Calculated properties

## Ca$_{3}$Au$_{9}$Sn$_{2}$ (C2/m), (0 1 0) facet, 10.4 Å film
DFT (r2SCAN) results
work function: 4.55 eV

## IrB (Pnma), (010) surface, 7.6 Å film
DFT (PBEsol) results
surface energy: 2.44 J/m2